Simulation summary

## bare (100) face of TiN, O atom (bonded to S) of intact adsorbed MeSO3H, coverage 0.86 per nm²
r²SCAN ΔSCF on r²SCAN+rVV10 geometries results
remark: not checked against measurements; at best metastable, as a reacted form is lower; the hole is probably overscreened in this small cell; a charge-transfer final state, so the main line may lie higher
core-level O 1s binding-energy shift (relative to O bonded to S in gaseous MeSO3H, after adding the adsorbate-free surface's work function): -1.67 eV
final-state (screening) part of the O 1s shift (relative to O bonded to S in gaseous MeSO3H, after adding the adsorbate-free surface's work function): -2.51 eV

## amorphous In-Ga-Zn-O (In:Ga:Zn = 10:1:1), In atom (bonded to 6 O; 3.22 Å from the defect) at interstitial H (charge -1; as a hydroxyl; nearest metals In at 2.6 Å, Ga at 2.6 Å, Ga at 2.8 Å, In at 2.8 Å and In at 3.1 Å)
HSE06 on r²SCAN geometries results
remark: such values missed their lab check, which had only other elements; a learned potential made the glass; it may ionize in a larger cell; metals trap two of the electrons, and in HSE06 such forms are almost never as stable as charge +1; includes a lasting rearrangement of the glass
¹¹⁵In C_Q: -250 MHz

## amorphous InGaZnO4 generated with a cooling rate of 3 K/ps, O atom (bonded to 2 Ga and 1 Zn at 1.82 to 1.99 Å), defect-free, quenched sample 7
HSE06 on r²SCAN geometries results
remark: such values missed their lab check; a learned potential made the glass
¹⁷O C_Q: 5.16 MHz

## gaseous ZnMe(SiH3), name: methyl(silyl)zinc
binary-encounter-Bethe (BEB) theory on Hartree-Fock orbitals with an ωB97M-V threshold results
remark: not checked against measurements
total electron-impact ionization cross section at 70 eV: 10.5 Å²
total electron-impact ionization cross section at 100 eV: 10.0 Å²
total electron-impact ionization cross section at 200 eV: 7.90 Å²
total electron-impact ionization cross section at 500 eV: 4.79 Å²
total electron-impact ionization cross section at 1000 eV: 2.98 Å²

## clean strained Si(001)-(2×1), ε_∥ = +1.5%, reaction PH3(g) → PH2* + H* (dissociative adsorption) at the two atoms of one dimer (bare Si and bare Si), 2.44 nm² cell
transition-state theory on RPBE//r²SCAN+rVV10 results
remark: r2SCAN+rVV10 missed its lab check on barriers
log10(rate/s⁻¹) per free site from the gas at 1 Torr, 800 °C: 2.7
log10(rate/s⁻¹) per free site from the gas at 1 Torr, 1000 °C: 2.7
log10(k/s⁻¹) from the adsorbed state at 400 °C: 8.5
log10(k/s⁻¹) from the adsorbed state at 600 °C: 9.4
log10(k/s⁻¹) from the adsorbed state at 800 °C: 10.0
log10(k/s⁻¹) from the adsorbed state at 1000 °C: 10.4

## regular Si atom (as a self-trapping site) near the interface of monoclinic HfO2(001) on amorphous SiO2, 0.6 Å into the amorphous SiO2 from interface 1, at a site bonded to 4 O
r²SCAN results
remark: one site in one model; one charge is only metastable; the carrier is trapped on other atoms nearby; the same calculation in HSE06 missed its lab check
ε(0/-1) − E_VBM (monoclinic HfO2): 4.84 eV

## SiMeCl3 adsorbed on α-cristobalite SiO2(101) with 2.4 OSiMe3 and 2.4 OH per nm², coverage 0.61 per nm², intact
r²SCAN+rVV10 results
remark: one of several forms of this termination
shortest non-bonded adsorbate Cl to surface H distance: 2.92 Å
largest adsorption-induced change in Si-Cl bond length: 0.009 Å
largest adsorption-induced change in Si-C bond length: -0.004 Å
largest adsorption-induced change in C-H bond length: -0.001 Å

## interstitial C at the asymmetric 61.9° grain boundary (1 -5 5)/(-7 -1 1) (Σ17) in bcc Mo, site ranked 2 of 64 from the most stable by a learned potential, 0.71 solute atoms per nm²
PBEsol + Landauer transport results
remark: the same calculation in r2SCAN missed its lab check on pure metals' clean boundaries
ΔRA relative to the clean boundary: -0.011 fΩ m²
Sharvin-corrected specific resistance: 0.887 fΩ m²
average probability that an electron coming from the (1 -5 5) grain is reflected: 51.3 %
average probability that an electron coming from the (-7 -1 1) grain is reflected: 53.7 %
Landauer G/A: 0.5912 ×10¹⁵ S/m²

## H interstitial in amorphous In-Ga-O (In:Ga = 2:1), 180-atom sample no. 3, Fermi level at the conduction band minimum, against ½H2
HSE06 (relaxed in HSE06) results
remark: a learned potential made the glass; not checked against measurements; includes a lasting rearrangement of the glass
minimum E_form over sites (q = -1, hydroxyl next to 2 trapped electrons): 0.22 eV

## otherwise unpassivated Si(001)-(2×1) with Ge in the topmost layer, reaction SiH2Cl* → SiH2* + Cl* (decomposition of an adsorbed fragment; the group's Cl moves to a surface Ge atom that is three or more bonds from its site, and its Si atom bonds to a surface Ge atom that is two bonds from its site) at the two atoms of one dimer (Ge-SiH2Cl and Ge-Cl), 2.36 nm² cell
r²SCAN+rVV10 results
remark: not checked against measurements
ΔE_r to the product at the lowest-energy site found: -0.05 eV

## amorphous In-Ga-Zn-O (In:Ga:Zn = 5:1:6), O atom (bonded to 4 In; 2.90 Å from the defect) at interstitial H (charge -1; as H on metal; nearest metals In at 1.9 Å, In at 1.9 Å, In at 2.8 Å, Zn at 3.0 Å and Zn at 3.2 Å)
HSE06 on r²SCAN geometries results
remark: such values missed their lab check; a learned potential made the glass; usually not the lowest form at this charge
¹⁷O C_Q: 2.65 MHz

## gaseous HfEt2
PBE0-D3(BJ) results
singlet–triplet splitting, E_T − E_S: 31.9 kJ/mol

## the gas-phase ion-pair formation e⁻ + MoF5(NH2) → MoF4(NH2)⁺ + F⁻ + e⁻
CCSD(T)//ωB97X-D3(BJ) results
remark: not checked against measurements; some of this molecule's thresholds have a large triples correction
E_th (thermochemical, 0 K): 9.34 eV

## conversion of H2O + Zr(OH)3(OZrF(OH)2) to ZrF(OH)3 + Zr(OH)4 in water, undissociated molecules at 1 mol/L in pure water, no explicit solvent
r²SCAN-D4/SMD//B3LYP-D4 results
remark: checked against only a few measurements
change in Gibbs energy on reaction at 25 °C: 8.3 kJ/mol

## amorphous InZnO_x (In/Zn = 1/5), Zn atom (bonded to 4 O; 3.06 Å from the defect) at an O vacancy holding two H (charge +2; as one H on metal and a hydroxyl; the missing O was bonded to 1 In and 3 Zn; nearest metals Zn at 1.9 Å, Zn at 2.2 Å, In at 2.3 Å, Zn at 2.8 Å and Zn at 3.1 Å)
r²SCAN results
remark: not checked against measurements; a learned potential made the glass; without the cell's charged background, about 0.2 eV higher per unit of positive charge; with the core hole its sign may differ
initial-state Zn 1s core-level binding energy shift relative to the Zn average in the defect-free film: 0.25 eV
Zn 1s binding energy shift without final-state effects, relative to the same atom in the absence of the defect: 0.10 eV

## wurtzite zinc oxide, F-S pair (F_{O}–S_{O}), charge +1, atom: Zn with 2 O at 1.91 Å, 1 F at 2.17 Å and 1 S at 2.22 Å, 2.2 Å from the defect
r²SCAN results
ground-state Bader charge of Zn: 1.20 e
Bader charge difference Δq of Zn (defective minus pristine crystal): -0.07 e